Calculated properties

compound; system; method; remark; ΔG° at 25 °C [kJ/mol]
the aqueous conversion of [Ru(C6H4O2)(H2O)4]⁺ (octahedral, doublet, ligand bound by 2 phenolic O) to [Ru(C6H5O2)(OH)(H2O)3]⁺ (octahedral, doublet, ligand bound by 1 phenolic O and 1 phenolic OH, protonated at coordinated phenolic O); "balanced by liquid water; ligand, in any protonation state: catecholate"; ωB97M-V/SMD//B3LYP-D4 with no outer waters; not checked against measurements; 9.9